DFT results

Compound & Symmetry & Case & Method & Remark & Result & measured \\
\hline
(010) high-temperature LaBO$_{3}$ surface & - & 5.1 Å film & r²SCAN & doubtful: it includes the strain energy of another functional's geometry & surface energy γ 1.13 J m⁻² & - \\
MoP$_{2}$ & C2/m, no. 12 & - & r²SCAN & - & electronic DOS in a window of about ±0.2 eV centered on the Fermi energy 0.203 states/eV per atom & - \\
B1 LiF & - & - & GW (G₀W₀@PBE) & - & theoretical bandgap 13.16 eV & band gap = 13.6 eV (direct, at zone centre) \\
TaSnS$_{4}$ & P2/m, no. 10 & nanosheet, 2 layers & LDA & - & electronic DOS in a window of about ±0.2 eV centered on the Fermi energy 0.400 states/eV per atom & - \\